Computed values

Ti2MoVN4 [P3m1]
functional: DFT-PBEsol
lowest optical phonon at the zone centre (negative if imaginary): 156.5 cm⁻¹

Cd₂GaNaSSe₃ [Cm]
functional: PET-MAD-S 1.6 (machine-learned potential)
shear modulus (Hill average): 13.02 GPa
Young's modulus (Hill average): 35.44 GPa
highest zone-centre vibration of the computed cell: 329.3 cm⁻¹
energy of mixing from NaCd2GaS4 and NaCd2GaSe4 in the I-42m structure: 1.548 meV/atom
Poisson's ratio (Hill average): 0.361
longitudinal speed of sound in a polycrystal: 3.629 km/s